- moly disilicide (space group I4/mmm), decohesion at a (001) layer of fluorine atoms substituting for silicon, C11b-type structure, F coverage 2.44 nm⁻² (1 per 4 in-plane primitive cells), neutral supercell, cut across a 1.33 Å interplanar gap, both faces Si-terminated: RPBE on rescaled r2SCAN geometries (remark: not checked against measurements) change in the work of rigid separation from the pure host value, per fluorine atom -2.31 eV, σ$_{max}$ of the rigid traction–separation curve (estimated at the r²SCAN peak position) 27.2 GPa, relative change in maximum cleavage stress with respect to the pristine crystal, estimated at the separation where the r²SCAN traction peaks -15.6 %